DFT results

According to HSE06, In$_{2}$PTe [P4/mmm] (remark: doubtful: it includes the strain energy of another functional's geometry) has a formation energy referenced to the Fm-3m phases of InTe and InP of 118.5 meV/atom.

At the PET-OMAD-S (machine-learned potential) level, In4P3Te [Pm-3m] (remark: doubtful: the cell and its end members may not have kept one structure) shows a formation energy referenced to the Fm-3m phases of InTe and InP of 88.50 meV/atom.